When free-standing 2H-WSe₂ monolayer with Co at the Se site is calculated with r2SCAN+rVV10, the most stable charge with Fermi level in mid gap is 0.00 e.
When W on S's site in free-standing monolayer 2H-WS2 is calculated with DFT-HSE06, the most stable charge with Fermi level in mid gap is 0.00 e, the highest stable charge is 1 e and the lowest stable charge is -1 e.
When Re on Mo's site in free-standing monolayer 2H-MoS2 is calculated with dielectric-dependent range-separated hybrid r2SCAN (remark: a charge is only barely stable), the most stable charge with Fermi level in mid gap is 1 e, the highest stable charge is 1 e and the lowest stable charge is -1 e.
We ran dielectric-dependent range-separated hybrid r2SCAN on W substituting for Zr in free-standing monolayer 1T-ZrS₂ and found that its most stable charge with Fermi level in mid gap is 0.00 e, its highest stable charge is 2 e and its lowest stable charge is -1 e.
When an interstitial Te atom located within the sheet of suspended monolayer GaTe is calculated with DFT-HSE06, the most stable charge with Fermi level in mid gap is 0.00 e and the only stable charge is 0.00 e.
When free-standing 2H-MoTe₂ monolayer with Pt at the Mo site is calculated with r2SCAN+rVV10, the most stable charge with Fermi level in mid gap is 0.00 e.
When oxygen atom replacing sulfur in a free-standing GaS monolayer is calculated with rev-vdW-DF2, the most stable charge with Fermi level in mid gap is 0.00 e.
We ran r2SCAN+rVV10 on Au substituting for Pt in free-standing monolayer 1T-PtSe₂ and found that its most stable charge with Fermi level in mid gap is 0.00 e.
When CO on N's site in free-standing monolayer h-BN is calculated with DFT-HSE06, the most stable charge with Fermi level in mid gap is 0.00 e, the highest stable charge is 1 e and the lowest stable charge is -1 e.
We ran DFT-HSE06 on Re_Mo with adjacent adsorbed H in monolayer 2H-MoSe₂ without substrate and found that its most stable charge with Fermi level in mid gap is 0.00 e, its highest stable charge is 2 e and its lowest stable charge is 0.00 e.
We ran DFT-HSE06 on an adatom of Ag on free-standing monolayer phosphorene and found that its most stable charge with Fermi level in mid gap is 1 e, its highest stable charge is 1 e and its lowest stable charge is 0.00 e.
When Se-site vacancy in a freestanding two-dimensional InSe monolayer is calculated with dielectric-dependent range-separated hybrid r2SCAN, the most stable charge with Fermi level in mid gap is 0.00 e, the highest stable charge is 2 e and the lowest stable charge is -1 e.